[PBE] NaLiSiH₆ in F4̄3m, +1% uniaxial deformation along [111], cell otherwise fixed (remark: without LO-TO splitting): highest zone-center phonon frequency = 1888 cm-1
[MACE-MPA-0 (machine-learned potential)] ordered Sn₀.₅Si₀.₅Se₂ in P2 (remark: without LO-TO splitting): highest zone-center phonon frequency = 359 cm-1
[MACE-MPA-0 (machine-learned potential)] NaMoS₃ in Pm3̄m, P = 3 GPa (remark: without LO-TO splitting): highest zone-center phonon frequency = 365 cm-1
[PET-MAD-S 1.6 (machine-learned potential)] ordered CdSe₀.₅Te₀.₅ in P3m1, ε_biax = +3% in the (0001) plane, all other strains zero (remark: without LO-TO splitting): highest zone-center phonon frequency = 157 cm-1